[r2SCAN] chromium impurity at the (11-23)[1-100] symmetric tilt boundary in hexagonal close-packed ruthenium, one solute per 0.83 nm² of GB, occupying the Ru site that is most compressed (remark: this method missed its lab check): energy of the segregated solute minus that of the solute on a substitutional site in bulk Ru = -0.08 eV